formula & case & theory & remark & IR intensity per cell summed over both in-plane directions [km/mol] \\
\hline
α-cristobalite SiO2(101) slab bearing 4.9 single silanols (≡Si-OH) per square nanometer of surface & band of the Hf-Cl stretch of Cl bonded to Hf (one mode per cell) at the reacting site after the step O-HfCl3* + NH3 → O-HfCl2(NH2)* + HCl (earlier: HfCl4 binds at O-H and loses Cl as HCl), lateral cell size 1.6 nm² & GGA-PBEsol & not checked against measurements; another conformer than in r2SCAN+rVV10; the product may have lower forms; less sure, as it couples to atoms that were held; rough, from few k-points & 22 \\